formula, space group, case, method, remark, E_surf [J/m2]
orthorhombic K3NbO2S2, Fmm2, "(1 1 0)-oriented surface, 10.3 Å slab", HSE, -, 0.28
HgZn3SSe3, Cm, "(010) surface, 10.0 Å film", PET-MAD-S 1.6 (machine-learned potential), -, 0.37
tetragonal SrCuNiP2, I-4m2, "(1 0 0)-oriented surface, 12.0 Å slab", rMS-RPBEl, doubtful: it includes the strain energy of another functional's geometry, 0.89
hexagonal ZrPdAg, P63/mmc, "(11-20)-oriented surface, 7.1 Å slab", r2SCAN+D3(BJ)+SOC, doubtful: it includes the strain energy of another functional's geometry, 1.82
tetragonal La3Zn2Al, P4/mmm, "(1 1 0)-oriented surface, 5.2 Å slab", r²SCAN, -, 0.85
WRu2Zn, Fm-3m, "(110) surface, 4.3 Å film", r2SCAN+SOC, -, 2.54
hexagonal Cd3S2Se, P63mc, "(10-10)-oriented surface, 3.6 Å slab", DFT-LDA, doubtful: it includes the strain energy of another functional's geometry, 0.37
trigonal Pt2Ag, P-3m1, "(11-20)-oriented surface, 12.4 Å slab", HSE, doubtful: it includes the strain energy of another functional's geometry, 1.71